First-principles data

| Formula | Functional | Remark | Result |
|---|---|---|---|
| amorphous Si92Al8 oxide | r²SCAN with HSE06's shift | a learned potential made the glass | theoretical Tauc gap 7.59 eV; refractive index at 633 nm 1.466 |
| Si0.8Mg0.13B0.07O0.276N1.039 glass | r²SCAN with HSE06's shift | a learned potential made the glass | theoretical Tauc gap 4.61 eV; refractive index at 633 nm 1.924 |
| 87.6ZrO2·7.3Nb2O5·5.1Ta2O5 glass | r²SCAN with HSE06's shift | a learned potential made the glass | theoretical Tauc gap 4.46 eV; refractive index at 633 nm 2.215 |
| 77Y2O3·14.2SiO2·8.8TiO2 glass | r²SCAN with HSE06's shift | a learned potential made the glass | theoretical Tauc gap 4.95 eV; refractive index at 633 nm 1.970 |
| Ge17Sb27Te50Se6 glass | r²SCAN with HSE06's shift | a learned potential made the glass; this method failed a lab check: Tauc gap, between like materials | theoretical Tauc gap 0.693 eV |
| 58Ta2O5·42Y2O3 glass | r²SCAN with HSE06's shift | a learned potential made the glass | theoretical Tauc gap 4.83 eV; refractive index at 633 nm 2.059 |
| 79.5HfO2·13.6Al2O3·6.8TiO2 glass | r²SCAN with HSE06's shift | a learned potential made the glass | theoretical Tauc gap 4.69 eV; refractive index at 633 nm 2.033 |
| 41.6Al2O3·54TiO2·4.4Ta2O5 glass | r²SCAN with HSE06's shift | a learned potential made the glass | theoretical Tauc gap 4.21 eV; refractive index at 633 nm 2.016 |
| Ge45As22Se33 glass | r²SCAN with HSE06's shift | a learned potential made the glass; this method failed a lab check: Tauc gap, between like materials | theoretical Tauc gap 0.624 eV |
| In11Ge40Te49 glass | r²SCAN with HSE06's shift | a learned potential made the glass; this method failed a lab check: Tauc gap, between like materials | theoretical Tauc gap 0.276 eV |
| amorphous Si88Mg12 oxynitride with 55% N | r²SCAN with HSE06's shift | a learned potential made the glass | theoretical Tauc gap 4.99 eV; refractive index at 633 nm 1.807 |
| amorphous B67Ca33 oxide | r²SCAN with HSE06's shift | a learned potential made the glass | theoretical Tauc gap 6.89 eV; refractive index at 633 nm 1.626 |
| 52.3Ta2O5·27.9Al2O3·19.8TiO2 glass | r²SCAN with HSE06's shift | a learned potential made the glass | theoretical Tauc gap 4.52 eV; refractive index at 633 nm 1.992 |
| Hf0.77Si0.23O1.854N0.098 glass | r²SCAN with HSE06's shift | a learned potential made the glass | theoretical Tauc gap 4.79 eV; refractive index at 633 nm 1.986 |
| amorphous Ge29Si22Te49 | r²SCAN with HSE06's shift | a learned potential made the glass; this method failed a lab check: Tauc gap, between like materials | theoretical Tauc gap 0.706 eV |
| Ge38Te24S38 glass | r²SCAN with HSE06's shift | a learned potential made the glass; this method failed a lab check: Tauc gap, between like materials | theoretical Tauc gap 0.968 eV |